{"formula": "Bi2MgO6", "sg": "Pbcn", "xc": "r2SCAN meta-GGA", "magnetic moment [μB per atom]": 0.00}
{"formula": "Ba4SrO5", "sg": "I4/m", "xc": "HSE06 hybrid DFT", "magnetic moment [μB per atom]": 0.00}
{"formula": "CaHo2Te3", "sg": "P-3m1", "xc": "r2SCAN meta-GGA", "remark": "4f moments left out", "magnetic moment [μB per atom]": 0.00}
{"formula": "K2TiMoN4", "sg": "Pca21", "xc": "HSE06 hybrid DFT", "magnetic moment [μB per atom]": 0.00}
{"formula": "Na4Li8Sn3Sb", "sg": "R3m", "xc": "r2SCAN meta-GGA", "magnetic moment [μB per atom]": 0.00}
{"formula": "CaYMg2Sn2Bi2", "sg": "P4mm", "xc": "r2SCAN meta-GGA", "magnetic moment [μB per atom]": 0.00}
{"formula": "TaVSi4", "sg": "P6422", "xc": "r2SCAN meta-GGA", "magnetic moment [μB per atom]": 0.00}
{"formula": "Bi4Se3", "sg": "R-3m", "xc": "HSE06+D3", "magnetic moment [μB per atom]": 0.00}
{"formula": "Rb2CuPd2S4", "sg": "Fmmm", "xc": "r2SCAN+rVV10", "magnetic moment [μB per atom]": 0.00}
{"formula": "AgCuZn2Au2Si2Te8", "sg": "P1", "xc": "r2SCAN meta-GGA", "magnetic moment [μB per atom]": 0.00}
{"formula": "NiPd3", "sg": "I4/mmm", "xc": "r2SCAN meta-GGA", "magnetic moment [μB per atom]": 0.48}
{"formula": "Cu3OF4", "sg": "C2/c", "xc": "HSE06 hybrid DFT", "magnetic moment [μB per atom]": 0.00}
{"formula": "IrSbAs", "sg": "P21/c", "xc": "r2SCAN+rVV10", "magnetic moment [μB per atom]": 0.00}
{"formula": "LiGdSiO4", "sg": "I-4", "xc": "HSE06 hybrid DFT", "remark": "the magnetic order is undecided", "magnetic moment [μB per atom]": 1.00}
{"formula": "ScCrS3", "sg": "P6322", "xc": "HSE06 hybrid DFT", "magnetic moment [μB per atom]": 0.00}
{"formula": "NaPtGa2Al4", "sg": "P4/mmm", "xc": "r2SCAN meta-GGA", "magnetic moment [μB per atom]": 0.00}
{"formula": "CdGeO3 perovskite", "xc": "r2SCAN meta-GGA", "magnetic moment [μB per atom]": 0.00}
{"formula": "KHoS2", "sg": "R-3m", "xc": "r2SCAN+rVV10", "remark": "4f moments left out", "magnetic moment [μB per atom]": 0.00}
{"formula": "Cs5Co9CuAs10", "sg": "P4/n", "xc": "r2SCAN meta-GGA", "remark": "the magnetic order is undecided", "magnetic moment [μB per atom]": 0.13}
{"formula": "Zr3AlC2 MAX phase", "xc": "r2SCAN meta-GGA", "magnetic moment [μB per atom]": 0.00}
{"formula": "TaS2", "sg": "P63/mmc", "xc": "r2SCAN meta-GGA", "remark": "the magnetic order is undecided", "magnetic moment [μB per atom]": 0.24}
{"formula": "Mg4Cu3ZnGe4", "sg": "P-43m", "xc": "r2SCAN+rVV10", "magnetic moment [μB per atom]": 0.00}
{"formula": "Zn2SnS2Cl4", "sg": "P42/nmc", "xc": "r2SCAN+rVV10", "magnetic moment [μB per atom]": 0.00}
{"formula": "BS", "sg": "P2/m", "xc": "r2SCAN meta-GGA", "magnetic moment [μB per atom]": 0.00}